Mg-Ga-Al compound MgGa12Al7 [#148]
functional: r2SCAN
colour CIELAB (L*): 95
colour CIELAB (a*): 0.00
colour CIELAB (b*): 0.00
colour CIELAB (C*): 0.00

AgSeF6 [P312]
functional: r2SCAN
colour CIELAB (L*): 17
colour CIELAB (a*): 22
colour CIELAB (b*): 1
colour CIELAB (C*): 22